DFT results

formula	symmetry	case	functional	result
WSe3 (tungsten triselenide)	Cmcm, #63	-	LDA	DOS near E_F (about ±0.4 eV) 0.477 states/eV per atom
SiSn3Zr5	P63/mcm, #193	Al substitutional on Si, substituted fraction x = 1/4	PBEsol	DOS near E_F (about ±0.4 eV) 0.610 states/eV per atom
AuF2 (gold(II) fluoride)	Cmce, #64	-	rVV10	DOS near E_F (about ±0.4 eV) 0.452 states/eV per atom
1T-niobium(IV) selenide	P-3m1, #164	-	HSE12s	DOS near E_F (about ±0.4 eV) 0.475 states/eV per atom
TaN (tantalum(III) nitride)	P-62m, #189	-	HSE06	DOS near E_F (about ±0.4 eV) 0.085 states/eV per atom
CaPt2B2C	I4/mmm	neutral Pt interstitial, 30-atom cell	SOGGA	DOS near E_F (about ±0.4 eV) 0.194 states/eV per atom
LaYAl2	P4/mmm	-	HSE12	DOS near E_F (about ±0.4 eV) 0.308 states/eV per atom
Ti2CoAl	I4/mmm	neutral Ti-on-Co antisite, 32-atom cell	BEEF-vdW	DOS near E_F (about ±0.4 eV) 1.109 states/eV per atom; electron spin polarization in an energy window around E_F 2.85 %; total magnetization of the cell 3.452 μB; largest single-site spin moment (m_max) 0.721 μB